intermetallic Ni$_{2}$Cu$_{3}$Au$_{3}$ (space group P2/m), using the Pt$_{2}$Cu$_{3}$Au$_{3}$ cell parameters by PBEsol+DMFT => computed band gap 0.0 eV